orthorhombic ordered Mo<sub>5</sub>Ge<sub>1.5</sub>Si<sub>1.5</sub> [Fmm2]; PBE+D2 (remark: doubtful: it includes the strain energy of another functional's geometry); ΔH<sub>f</sub>: -0.3 eV/atom
Y3MnAu5 [R-3]; DFT (PBE); ΔH<sub>f</sub>: -0.7 eV/atom